{"compound": "ordered PtTe₀.₅S₀.₅Se", "space_group": "C2/m", "method": "rVV10", "DOS near E_F (about ±0.4 eV) [states/eV per atom]": 0.311, "Voigt–Reuss–Hill shear modulus [GPa]": 26.78, "VRH Young's modulus [GPa]": 67.46, "highest Gamma-point phonon wavenumber of the calculated cell [1/cm]": 295.5, "ν_VRH": 0.260}
{"compound": "Ga2Al4N5P", "space_group": "P3m1", "system": "+2.25% biaxial strain in the (11-20) plane, other dimensions held", "method": "AM05", "DOS near E_F (about ±0.4 eV) [states/eV per atom]": 0.065}
{"compound": "Zr₂GaC", "space_group": "C2/m", "method": "GGA-PBEsol", "DOS near E_F (about ±0.4 eV) [states/eV per atom]": 0.400}
{"compound": "Al8N5P3", "space_group": "P3m1", "system": "on the lattice of Ga8N5P3", "method": "BEEF-vdW", "DOS near E_F (about ±0.4 eV) [states/eV per atom]": 0.034}
{"compound": "ZrMoTiTe₆", "space_group": "R3", "method": "vdW-DF-cx", "DOS near E_F (about ±0.4 eV) [states/eV per atom]": 0.611, "spin polarization near E_F [%]": 0.85, "maximum local spin moment [μ_B]": 0.985}
{"compound": "Ni₂AgAl", "space_group": "Fmmm", "method": "r²SCAN", "DOS near E_F (about ±0.4 eV) [states/eV per atom]": 0.412, "highest Gamma-point phonon wavenumber of the calculated cell [1/cm]": 306.6}
{"compound": "Hf8Co2MgAg", "space_group": "I4/mmm", "method": "LDA", "DOS near E_F (about ±0.4 eV) [states/eV per atom]": 0.772, "spin polarization near E_F [%]": -2.37, "maximum local spin moment [μ_B]": 0.217}
{"compound": "rock-salt indium nitride", "space_group": "Fm3̄m", "method": "LDA", "DOS near E_F (about ±0.4 eV) [states/eV per atom]": 0.207}
{"compound": "PdAuSn₄", "space_group": "P4/mmm", "method": "HSE", "DOS near E_F (about ±0.4 eV) [states/eV per atom]": 0.378}
{"compound": "FeRuSi₂", "space_group": "P4/mmm", "method": "GGA-PBEsol", "remark": "doubtful: the average over energy may be far from the value at the Fermi level itself, and can even change the other way", "DOS near E_F (about ±0.4 eV) [states/eV per atom]": 0.311}
{"compound": "HfTaW4C4", "space_group": "P2/m", "method": "HSE", "DOS near E_F (about ±0.4 eV) [states/eV per atom]": 0.337, "highest Gamma-point phonon wavenumber of the calculated cell [1/cm]": 711.6}
{"compound": "Cu₇AgP₄", "space_group": "P4̄3m", "method": "HSE", "DOS near E_F (about ±0.4 eV) [states/eV per atom]": 0.336, "highest Gamma-point phonon wavenumber of the calculated cell [1/cm]": 338.6, "energy of mixing ΔE_mix (reference states: Cu₂P and Ag₂P, both in space group Fm3̄m) [meV/atom]": 26.44}